Simulation summary

When a neutral Sr vacancy in SrCeO3 (P3m1) (-1.5% biaxial strain in the (0001) plane of the ordered structure, 45-atom supercell, referenced to the pure elements) is calculated with r2SCAN (remark: doubtful: it includes the strain energy of another functional's geometry), the formation energy is 9.60 eV.

We ran PBEsol on a neutral Y vacancy in Y6AlGaC2 (Fm-3m) (30-atom simulation cell, with respect to the elemental phases) and found that its formation energy is 3.88 eV.

We ran PBEsol on a neutral Th vacancy in YTh3 (Pm-3m) (32-atom supercell, Th-rich conditions) and found that its formation energy is 1.97 eV.

When a neutral Ga vacancy in Ga2S2Te (I41md) (30-atom simulation cell, with respect to the elemental phases) is calculated with PBE, the formation energy is 2.77 eV.

When a neutral C-on-N antisite defect (site 2 of 3) in Zr6CN5 (P2/m) (24-atom simulation cell, with respect to the elemental phases) is calculated with PET-OMat-S (machine-learned potential), the formation energy is 1.56 eV.

When a neutral Si-on-Ti antisite defect in TiSi (Cmmm) ((010) biaxial strain ε = +0.8%, 32-atom cell, Si-rich limit) is calculated with PBEsol, the formation energy is -0.09 eV.

We ran MACE-MPA-0+D3(BJ) (machine-learned potential) on a neutral S vacancy (site 1 of 2) in Ga4TeSeS2 (P3m1) (32-atom simulation cell, with respect to the elemental phases) and found that its formation energy is 3.08 eV.

We ran PBEsol on a neutral Pt vacancy (next to 4 Pt and 6 Si) in TiPtSi2 (Pm) (32-atom cell, from the pure elements) and found that its formation energy is 2.20 eV.

When a neutral Zn-on-Al antisite in Zn2GaAl3O8 (R-3m) (28-atom cell, from the pure elements) is calculated with PET-OMat-S (machine-learned potential), the formation energy is 5.71 eV.

We ran PBE on neutral interstitial Cu in ordered Ge0.5Si0.5C (R3m) (28-atom simulation cell, with respect to the elemental phases) and found that its formation energy is 4.39 eV.

We ran PBE on a neutral native B interstitial in Fe2Co21B6 (Fm-3m) (29-atom simulation cell, with respect to the elemental phases) and found that its formation energy is -0.15 eV.

When a neutral Mn-on-P antisite defect in MnNiP2S6 (C2) (30-atom simulation cell, with respect to the elemental phases) is calculated with PET-OMat-S (machine-learned potential) (remark: doubtful: it includes the strain energy of another functional's geometry), the formation energy is -0.12 eV.

When a neutral S vacancy (next to 6 W) in ZrWCS (P-6m2) (32-atom simulation cell, with respect to the elemental phases) is calculated with PBE (remark: doubtful: it includes the strain energy of another functional's geometry), the formation energy is 1.04 eV.

When neutral interstitial N in W2B (I4/mcm) (24-atom supercell, B-rich conditions) is calculated with PBE (remark: doubtful: it includes the strain energy of another functional's geometry), the formation energy is 2.60 eV.

When a neutral Mg vacancy in MgZnO2 (R-3m) (64-atom cell, from the pure elements) is calculated with r2SCAN, the formation energy is 7.63 eV.

When a neutral Al-on-Ta antisite defect in cubic double perovskite Sr2AlTaO6 (40-atom simulation cell, with respect to the elemental phases) is calculated with PBE, the formation energy is 4.81 eV.

When a neutral In vacancy (next to 6 Te) in In2GaTe2Se (P3m1) (24-atom simulation cell, with respect to the elemental phases) is calculated with PBEsol, the formation energy is 0.41 eV.

When a neutral Se vacancy (next to 3 W) in WMoSe2Te2 (P3m1) (24-atom cell, from the pure elements) is calculated with LDA (remark: doubtful: it includes the strain energy of another functional's geometry), the formation energy is 3.69 eV.

When a neutral W vacancy in WMoSTe3 (P-3m1) (36-atom simulation cell, with respect to the elemental phases) is calculated with LDA (remark: doubtful: it includes the strain energy of another functional's geometry), the formation energy is 2.73 eV.

We ran r2SCAN on neutral interstitial C in cubic ReO3 (32-atom supercell, Re-rich conditions) (remark: doubtful: it includes the strain energy of another functional's geometry) and found that its formation energy is 2.92 eV.

When a neutral Si-on-Ni antisite defect (site 1 of 3) in PtNi3Ge2Si2 (Pm) (32-atom simulation cell, with respect to the elemental phases) is calculated with PBE, the formation energy is 2.50 eV.

When a neutral Ti vacancy (next to 6 S) in a sheet of Ti3S5Se (27-atom simulation cell, with respect to the elemental phases) is calculated with RPBE (remark: doubtful: it includes the strain energy of another functional's geometry), the formation energy is 5.54 eV.

We ran PBEsol on a neutral Pd vacancy in PdNiSi4 (R-3m) (24-atom cell, from the pure elements) and found that its formation energy is 1.98 eV.

We ran PBEsol on a neutral Ti vacancy in Sc2AgTiN4 (P-6m2) (32-atom cell, from the pure elements) and found that its formation energy is 7.52 eV.

When a neutral C vacancy (next to 6 Ta) in ZrTa2C3 (P-3m1) (24-atom simulation cell, with respect to the elemental phases) is calculated with r2SCAN (remark: doubtful: it includes the strain energy of another functional's geometry), the formation energy is 0.86 eV.

When a neutral native S interstitial in rock-salt GdS (32-atom supercell, Gd-rich conditions) is calculated with PET-OMat-S (machine-learned potential) (remark: not the ground state), the formation energy is 5.86 eV.

We ran PBE on a neutral As-on-Al antisite defect (next to 1 As and 3 P) in Al3P2As (P3m1) (biaxial ε∥ = -1.2% in (0001) ({111} in cubic indices), 24 atoms/cell, μi from the pure elements) (remark: doubtful: it includes the strain energy of another functional's geometry) and found that its formation energy is 2.57 eV.

We ran PBEsol on a neutral native N interstitial in Al6P5N (P31m) (36-atom simulation cell, with respect to the elemental phases) and found that its formation energy is 0.98 eV.

When a neutral As vacancy (next to 4 In) in In2GaAs3 (I-4m2) (30-atom simulation cell, with respect to the elemental phases) is calculated with rev-vdW-DF2 (remark: doubtful: it includes the strain energy of another functional's geometry), the formation energy is 1.43 eV.

When a neutral Hf-on-Ta antisite defect in HfTaCN (R3m) (28-atom simulation cell, with respect to the elemental phases) is calculated with LDA (remark: doubtful: it includes the strain energy of another functional's geometry), the formation energy is -1.23 eV.

When neutral interstitial Li in Pb6SiO8 (P63mc) (30-atom simulation cell, with respect to the elemental phases) is calculated with optB88-vdW, the formation energy is -1.84 eV.

We ran TPSS on a neutral Al-on-B antisite defect (4-fold site) in InB5Al2N8 (I-4m2) (32-atom simulation cell, with respect to the elemental phases) (remark: doubtful: it includes the strain energy of another functional's geometry) and found that its formation energy is -1.41 eV.